- amorphous indium gallium oxide with an atomic In:Ga ratio of 1:5, In atom (neighbours O at 2.07, 2.09, 2.10, 2.11 and 2.33 Å; nearest metal Ga at 2.99 Å; 2.66 Å from the defect) at interstitial H (charge +1; as a hydroxyl; nearest metals Ga at 2.3 Å, In at 2.4 Å, Ga at 2.5 Å, In at 2.7 Å and Ga at 2.8 Å): HSE06 ΔSCF on r2SCAN geometries (remark: not checked against measurements; a learned potential made the glass; without the cell's charged background, about 0.2 eV higher per unit of positive charge) In 3d core-level shift (CLS) from the mean In binding energy in the pristine film -0.12 eV
- atomic Cl adsorbed on Ni-terminated δ-Ni2Si(100) (axes b < a < c) precovered with 11.5 H per nm², 1.05 nm² cell: RPBE//rev-vdW-DF2 (remark: the same calculation in rev-vdW-DF2 missed its lab check on clean surfaces; the layer rearranges into a higher form than its reference, and a lower one may exist) surface binding energy of the adsorbate, E_b (negative if bound) -2.48 eV, weakening of adsorption relative to the clean surface (positive if weaker) 0.60 eV
- one adsorbed indium atom at a step with a triangular microfacet (B type) on the (111) surface of gold: transition-state theory on RPBE with r2SCAN+rVV10's prefactor (remark: the same calculation in r2SCAN+rVV10 missed its lab check on barriers; only a scale, as the barrier is under 3 kT) terrace site-to-site jump frequency per path at 25 °C 1.6e+11 s⁻¹, terrace site-to-site jump frequency per path at 100 °C 2.4e+11 s⁻¹, terrace site-to-site jump frequency per path at 250 °C 3.7e+11 s⁻¹, terrace site-to-site jump frequency per path at 400 °C 4.8e+11 s⁻¹
- GaAs (F-43m) with Mn on 3.12% of the Ga sites (6.9×10²⁰ cm⁻³), periodic array of neutral dopants, at the undoped r2SCAN lattice, site symmetry -43m, no spin-orbit coupling: r2SCAN meta-GGA (remark: not checked against measurements) mean energy of the minority-spin Mn d level in the conduction band above the valence band edge 1.89 eV, minimum energy of the minority-spin Mn d band within the conduction band, measured from the valence-band edge 1.55 eV, minority-spin Mn d CB-resonance top, E − E_VBM 2.66 eV, minority-spin Mn d-level occupancy in the CB 0.0 %, fraction on the manganese atom of the minority-spin Mn d level in the conduction band 52 %